Computed values

The reaction O-H* + MoO2Cl2 → O-MoO2Cl* + HCl at a full inhibitor layer of pyrrole (bound by pyrrole + OH* → C4H4N* + H2O; 2.7 per nm²) on amorphous Al₂O₃ with 7.2×10¹⁴ OH/cm² (1.11 nm² slab cell, gas phase at 10 Pa) was studied in transition-state theory on r2SCAN+rVV10 (remark: not checked against measurements; one patch of a glass that a learned potential made; the slab has a lower form; with estimated vibrations), where its log10 of the site-normalized net reaction rate in s⁻¹ at 250 °C, with competing channels neglected equals -1.6, its log10 of the site-normalized net reaction rate in s⁻¹ at 400 °C, with competing channels neglected equals -1.4 and its log10 of the site-normalized net reaction rate in s⁻¹ at 550 °C, with competing channels neglected equals -1.2.
A S_N center in beta-Si₃N₄ (3-fold Si-coordinated N site, mean distance 1.74 Å, total magnetic moment 0 μB for q = -1 and 1 μB for q = -2, metastable configuration for q = -1) was studied in HSE06 (remark: it has rearranged away from the named sites; one charge is never the lowest (negative U)), where its double acceptor level (-2/-1) above Ev equals 4.33 eV and its double acceptor level (-2/-1) below Ec equals 1.44 eV.
Within HSE06 ΔSCF on r2SCAN geometries, an O atom (of a hydroxyl; neighbours Ga at 1.84 Å (which has 5 O), Zn at 1.95 Å (4 O); H at 0.962 Å; 0.96 Å from the defect) at interstitial H (charge -1; as a hydroxyl; nearest metals Ga at 2.4 Å, Zn at 2.5 Å, Ga at 2.7 Å, In at 2.9 Å and Zn at 3.0 Å) in amorphous InGaZnO4 of low density (5.53 g/cm³) (remark: a learned potential made the glass; metals trap two of the electrons, and in HSE06 such forms are almost never as stable as charge +1; includes a lasting rearrangement of the glass; without the cell's charged background, about 0.2 eV higher per unit of positive charge) is found to have a ΔEB(O 1s) with respect to the pristine-film O average of 1.47 eV.
Within B2GP-PLYP-D3(BJ)//ωB97X-D3(BJ), the gas-phase ion-pair formation e⁻ + InMe2(NH2) → InMe2⁺ + NH2⁻ + e⁻ (remark: not checked against measurements) is found to have a thermodynamic threshold energy at 0 K of 8.39 eV.